Computed values

Formula; System; Method; Remark; C_Q (e²qQ/h) of ²H [MHz]; η_Q
amorphous 4:2:3 indium-gallium-zinc oxide; "H atom (neighbours In at 2.00 Å (which has 4 O), In at 2.01 Å (5 O), In at 2.32 Å (4 O); nearest O at 2.64 and 2.70 Å) at interstitial H (charge -1; as H on metal; nearest metals In at 2.0 Å, In at 2.0 Å, In at 2.3 Å, Zn at 3.0 Å and Zn at 3.0 Å)"; r²SCAN; "such values missed their lab check, which had only other elements; a learned potential made the glass; usually not the lowest form at this charge; includes a lasting rearrangement of the glass"; 0.039; 0.59